Computed values

Formula & Symmetry & Case & Method & Result & observed \\
\hline
CaBi & No. 194 & non-spin-polarized & r²SCAN & density 6.03 g/cm³; cohesive energy 3.12 eV/atom; states at Fermi level 0.04 per eV per atom & - \\
(NO$_2$)(ClF$_2$) & No. 10 & - & r2SCAN+D4 & density 2.23 g/cm³; energy above competing phases 23 meV/atom & - \\
potassium tetrabromopalladate(II) (K$_2$PdBr$_4$) & No. 123 & - & r²SCAN & density 3.51 g/cm³; energy above competing phases -27 meV/atom; cohesive energy 2.94 eV/atom & density 3.559 g/cm³ \\
hafnium monochloride (HfCl) & No. 166 & - & rev-vdW-DF2 & density 8.19 g/cm³; energy above competing phases -102 meV/atom; states at Fermi level 0.20 per eV per atom & - \\
LaNi & Cmcm & - & r²SCAN & density 7.21 g/cm³; energy above competing phases -17 meV/atom; cohesive energy 4.56 eV/atom; states at Fermi level 0.79 per eV per atom & - \\
Li$_2$IrAl & No. 216 & - & r²SCAN & density 7.38 g/cm³; cohesive energy 3.96 eV/atom; states at Fermi level 0.27 per eV per atom & - \\
Zr$_2$CSb & No. 194 & - & r²SCAN & density 7.28 g/cm³; energy above competing phases 13 meV/atom; cohesive energy 6.29 eV/atom; states at Fermi level 0.50 per eV per atom & - \\
KAsS2 & P21/c & no spin & r2SCAN+rVV10 & density 2.71 g/cm³; cohesive energy 3.30 eV/atom & - \\
NaAl5Ge & P4/nmm & - & GGA-PBEsol & density 3.01 g/cm³; states at Fermi level 0.32 per eV per atom & - \\
HfAuBe & No. 189 & - & r²SCAN & density 13.19 g/cm³; cohesive energy 4.92 eV/atom; states at Fermi level 0.533 per eV per atom & - \\
Y$_2$CrO$_6$ & No. 15 & - & r²SCAN & density 4.90 g/cm³; energy above competing phases -6 meV/atom; cohesive energy 6.20 eV/atom & - \\
Ca$_4$IrN$_3$ & No. 12 & - & r2SCAN+rVV10 & density 4.58 g/cm³; cohesive energy 4.74 eV/atom; states at Fermi level 0.097 per eV per atom & - \\
Sr2Mg11Cd6 & R-3m & - & r²SCAN & density 4.02 g/cm³; energy above competing phases 15 meV/atom; cohesive energy 1.67 eV/atom; states at Fermi level 0.44 per eV per atom & - \\
Zr$_8$P$_7$ & No. 225 & - & r²SCAN & density 5.41 g/cm³; energy above competing phases 90 meV/atom; cohesive energy 6.03 eV/atom; states at Fermi level 0.66 per eV per atom & - \\
Li2BC & R-3m & - & r²SCAN & density 1.52 g/cm³; cohesive energy 4.56 eV/atom; states at Fermi level 0.128 per eV per atom & - \\
NaPb$_3$ & No. 221 & - & r²SCAN & density 9.09 g/cm³; energy above competing phases -25 meV/atom; states at Fermi level 0.50 per eV per atom & - \\
La$_9$Sn$_3$C$_2$ & No. 164 & - & GGA-PBEsol & density 6.96 g/cm³; states at Fermi level 0.80 per eV per atom & - \\
rock-salt tin monosulfide & No. 225 & - & vdW-DF-cx & density 5.23 g/cm³; energy above competing phases 44 meV/atom; states at Fermi level 0.01 per eV per atom & SnS (GeS type, Pnma): density 5.19 g/cm³ (X-ray density, X-ray diffraction) \\
Na3LiBe2F8 & C2/c & - & r²SCAN & density 2.77 g/cm³; energy above competing phases 6 meV/atom; cohesive energy 4.66 eV/atom & - \\
LuCdCCl & No. 164 & - & r2SCAN+D4 & density 7.39 g/cm³; energy above competing phases 344 meV/atom & - \\
antimony oxysulfide (Sb$_2$OS$_2$) & No. 129 & - & optB86b-vdW & density 5.34 g/cm³; energy above competing phases 32 meV/atom & Sb2OS2 (kermesite, P-1): density 4.68 g/cm³ (specific gravity) \\
LaNiH6 & R-3m & - & r²SCAN & density 4.72 g/cm³; energy above competing phases 123 meV/atom; cohesive energy 3.13 eV/atom; states at Fermi level 0.22 per eV per atom & - \\
Rb$_2$MgSiSe$_4$ & No. 70 & - & r2SCAN+rVV10 & density 3.61 g/cm³; energy above competing phases -10 meV/atom; cohesive energy 3.63 eV/atom & - \\
LiPt2Be & P-6m2 & - & r²SCAN & density 12.94 g/cm³; energy above competing phases 154 meV/atom; cohesive energy 4.77 eV/atom; states at Fermi level 0.36 per eV per atom & - \\